r2SCAN with spin–orbit coupling predicts that Sr2Mn(BO3)2 [R-3m] has a magnetocrystalline energy of 0.018 meV per magnetic atom.

r2SCAN with spin–orbit coupling predicts that VNi12As3 [P4/mmm] has a magnetocrystalline energy of 0.035 meV per magnetic atom.

r2SCAN with spin–orbit coupling predicts that Co8NiSi4B2 [I-42m] has a magnetocrystalline energy of 0.039 meV per magnetic atom and a μ₀H_K of 1.6 T.

r2SCAN with spin–orbit coupling predicts that Cr2MnIrN [Pmm2] has a magnetocrystalline energy of 1.9 meV per magnetic atom.

r2SCAN with spin–orbit coupling predicts that eta-trimanganese dinitride [I4/mmm] has a magnetocrystalline energy of -0.20 meV per magnetic atom.

r2SCAN with spin–orbit coupling gives Ti4Fe3Cu [P4/mmm] a magnetocrystalline energy of -0.053 meV per magnetic atom and a spin magnetization of 0.06 T.

r2SCAN with spin–orbit coupling gives Fe6RhPt [P4/mmm] a magnetocrystalline energy of -0.24 meV per magnetic atom.

r2SCAN with spin–orbit coupling predicts that MgNb2Co2 [P4/mbm] has a magnetocrystalline energy of 0.17 meV per magnetic atom.

r2SCAN with spin–orbit coupling predicts that La3Al2VO9 [C2/m] has a magnetocrystalline energy of 0.0021 meV per magnetic atom.

r2SCAN with spin–orbit coupling predicts that CuCrZrS4 [Imma] has a magnetocrystalline energy of 0.027 meV per magnetic atom.

r2SCAN with spin–orbit coupling predicts that MnFe2Ir [P4/mmm] has a magnetocrystalline energy of 1.4 meV per magnetic atom.

r2SCAN with spin–orbit coupling gives V2RhGe [P2_1/m] a magnetocrystalline energy of 0.036 meV per magnetic atom.

r2SCAN with spin–orbit coupling predicts that MnCuAu4 [P4/mmm] has a magnetocrystalline energy of -1.0 meV per magnetic atom.

r2SCAN with spin–orbit coupling predicts that Fe4Pd15Cu [P4/mmm] has a magnetocrystalline energy of -0.11 meV per magnetic atom.

r2SCAN with spin–orbit coupling predicts that ZrFeCoGe2 [I-4m2] has a magnetocrystalline energy of -0.34 meV per magnetic atom.

r2SCAN with spin–orbit coupling predicts that Ti2MnSi2 [Immm] has a magnetocrystalline energy of 0.042 meV per magnetic atom.

r2SCAN with spin–orbit coupling gives Cr3MnAs4 [P2/m] a magnetocrystalline energy of 0.049 meV per magnetic atom.

r2SCAN with spin–orbit coupling gives MnNi2Pd8 [C2/m] a magnetocrystalline energy of 0.074 meV per magnetic atom and a μ₀H_K of 0.88 T.

r2SCAN with spin–orbit coupling predicts that Li4CrTaO6 [C2] has a magnetocrystalline energy of 0.0057 meV per magnetic atom.

r2SCAN with spin–orbit coupling predicts that Fe2Co3 [I4/mmm] has a magnetocrystalline energy of -0.014 meV per magnetic atom.